DFT results

Sr2HfRuO6 [P4/mmm], ε_biax = -3% in the (110) plane
functional: GGA-PBE
lattice parameter along the a axis: 5.686 Å
lattice constant c: 3.935 Å
density: 7.198 g/cm³
avg. NN distance rNN: 2.131 Å
minimum distance from Ru to its nearest neighbors: 1.932 Å
maximum first-shell bond length around ruthenium: 2.026 Å

LaHg5 [P6/mmm]
functional: PET-OMat-S (machine-learned potential)
remark: doubtful: it relaxed to a cell whose proportions differ from the given one's by over 8%; without LO-TO splitting
highest-frequency Γ mode without LO–TO splitting: 154 cm⁻¹

CeZrNi4 [F-43m], ε_biax = -3% in the (001) plane
functional: PET-OMat-S (machine-learned potential)
strain-induced change in total energy: 13.91 meV per atom
⟨σ∥⟩ (tension positive): -5.342 GPa

SbVS4 [P-6m2], spins alternating (0001) planes
functional: vdW-DF-cx
remark: doubtful: it includes the strain energy of another functional's geometry
energy difference E − EFM (reference initialized as FM): 9.86 meV per V atom